Computed values

TlNbTe$_2$ [P$\bar{6}$m2] | optB88-vdW | density ρ: 7.50 g/cm³ | total DOS at the Fermi energy: 0.69 per eV per atom
Hf$_2$Cu$_2$In [P4/mbm] | DFT-r2SCAN | heat of formation: -0.27 eV per atom
K$_3$SrPd [P$\bar{3}$m1] | time-dependent LDA | position of the main maximum of −Im(1/ε) in TD-DFT: 4 eV
BiSb [R$\bar{3}$m] | r²SCAN+rVV10, for the best-conducting or the mean polarisation | E$_{pl}$ of the lowest plasmon mode (best-conducting or average polarization): 14.67 eV
La$_4$Pt$_2$Au [I$\bar{4}$2d] | DFT-r2SCAN | v$_F$: 1.56 10⁵ m/s
Sr$_2$O(CN$_2$) [R$\bar{3}$m] | DFT-r2SCAN | magnetic moment: 0.00 μ_B/atom
TlInBr2 [Pmmn] | DFT-r2SCAN | r2SCAN high-frequency relative permittivity: 6.04
Ti(SCN)$_2$Cl$_2$ [P2/c] | r²SCAN+D4 (remark: without LO-TO splitting) | highest-frequency Γ mode without LO–TO splitting: 2144 cm^-1